Formula; Functional; Remark; ΔE_O [eV]
Rh(111) at −1% strain, 135 °C, 100 Pa; our DFT code (PBE); counted from water less hydrogen; 0.69
Cu overlayer on Rh(111) at a temperature of 190 °C and a pressure of 10000 Pa; RPBE; counted from water less hydrogen; 0.72
Pt/Rh(111) under +0.5% strain at 250 °C and 10000 Pa; RPBE; counted from water less hydrogen; 1.98
Cu(111) surface under −1% strain at 165 °C and 100 Pa; VASP (RPBE); counted from water less hydrogen; 1.08